{"compound": "TiTa5Al2C4", "space_group": "P3m1", "system": "substitutional silicon impurity at the aluminum site (SiAl) (next to 6 Al and 6 Ta), 1/8 substitution", "method": "PBEsol", "D(E) averaged from about 0.4 eV below to about 0.4 eV above EF [states/eV per atom]": 0.286}
{"compound": "1T-tantalum(IV) sulfide", "system": "substitutional molybdenum impurity at the tantalum site (MoTa), 1/9 substitution", "method": "BEEF-vdW", "remark": "doubtful: a reported test of magnetic order or of stability may not show what is said of it", "D(E) averaged from about 0.4 eV below to about 0.4 eV above EF [states/eV per atom]": 0.363}
{"compound": "Cr23C6", "space_group": "Fm-3m", "system": "substitutional lead impurity at the chromium site (PbCr) (4-fold site), 1/23 substitution", "method": "OFR2", "D(E) averaged from about 0.4 eV below to about 0.4 eV above EF [states/eV per atom]": 0.891}
{"compound": "Cd3In", "space_group": "P4/mmm", "system": "+0.8% biaxial strain in the (001) plane", "method": "MS-PBEl", "D(E) averaged from about 0.4 eV below to about 0.4 eV above EF [states/eV per atom]": 0.329}
{"compound": "Ba4MgIn", "space_group": "P4/mmm", "method": "PBEsol", "D(E) averaged from about 0.4 eV below to about 0.4 eV above EF [states/eV per atom]": 1.054}
{"compound": "Hf4NiSi", "space_group": "P4/mcc", "method": "rMS-RPBEl", "D(E) averaged from about 0.4 eV below to about 0.4 eV above EF [states/eV per atom]": 0.941}
{"compound": "NbW3Se5Te3", "space_group": "P3m1", "system": "neutral selenium monovacancy (VSe) (site 1 of 5), periodic cell with 36 atoms", "method": "r2SCAN+rVV10", "D(E) averaged from about 0.4 eV below to about 0.4 eV above EF [states/eV per atom]": 0.269}
{"compound": "HfCoNiSi3", "space_group": "R3m", "system": "neutral Co interstitial, 24-atom cell", "method": "r2SCAN+rVV10", "D(E) averaged from about 0.4 eV below to about 0.4 eV above EF [states/eV per atom]": 0.321}
{"compound": "Ca2RuIr3Si4", "space_group": "P-4m2", "system": "Pd substituting for Ru, 1 in 4", "method": "HSE06", "D(E) averaged from about 0.4 eV below to about 0.4 eV above EF [states/eV per atom]": 0.335}
{"compound": "Sn2Si6C2Ge5P", "space_group": "Cm", "system": "intermediate defect pair", "method": "mBEEF", "D(E) averaged from about 0.4 eV below to about 0.4 eV above EF [states/eV per atom]": 0.139}
{"compound": "Y2IrNi3As4", "space_group": "P-4m2", "system": "substitutional silicon impurity at the arsenic site (SiAs) (site 1 of 3), 1/16 substitution", "method": "SCAN+rVV10", "D(E) averaged from about 0.4 eV below to about 0.4 eV above EF [states/eV per atom]": 0.469}
{"compound": "Rh2Pd13", "space_group": "P-1", "method": "HISS", "D(E) averaged from about 0.4 eV below to about 0.4 eV above EF [states/eV per atom]": 0.482, "spin polarization P close to the Fermi level [%]": -70.69, "max. atomic spin moment ms [μB]": 1.716}
{"compound": "Hf4MoC5", "space_group": "R-3m", "system": "substitutional titanium impurity at the hafnium site (TiHf) (site 1 of 2), 1/16 substitution", "method": "r2SCAN", "remark": "doubtful: the cells may differ in a second way, such as a distortion that only some of them made, so their differences needn't come from the stated change", "D(E) averaged from about 0.4 eV below to about 0.4 eV above EF [states/eV per atom]": 0.202}
{"compound": "Ti4ZnGe7", "space_group": "I-4m2", "system": "substitutional silicon impurity at the germanium site (SiGe) (site 3 of 5), 14.3% Si-doped", "method": "r2SCAN", "D(E) averaged from about 0.4 eV below to about 0.4 eV above EF [states/eV per atom]": 0.370}
{"compound": "Y3MnAl3Si2", "space_group": "P-62m", "system": "substitutional scandium impurity at the yttrium site (ScY), 1/9 substitution", "method": "PBEsol", "remark": "not the ground state", "D(E) averaged from about 0.4 eV below to about 0.4 eV above EF [states/eV per atom]": 0.513, "spin polarization P close to the Fermi level [%]": -43.55, "total spin moment ms of the cell [μB]": 5.323, "max. atomic spin moment ms [μB]": 2.083}
{"compound": "ScTe3", "space_group": "P2_1/m", "method": "OFR2", "remark": "doubtful", "D(E) averaged from about 0.4 eV below to about 0.4 eV above EF [states/eV per atom]": 0.265}